Q: What does r²SCAN+U give for Mg2NiO3 (Immm)?
A: The phonon free energy F$_{ph}$(50 K) is 70 meV/atom, the phonon free energy F$_{ph}$(100 K) is 70 meV/atom, the phonon free energy F$_{ph}$(200 K) is 64 meV/atom, the phonon free energy F$_{ph}$(298 K) is 53 meV/atom, the phonon free energy F$_{ph}$(600 K) is -20 meV/atom and the phonon free energy F$_{ph}$(1000 K) is -171 meV/atom.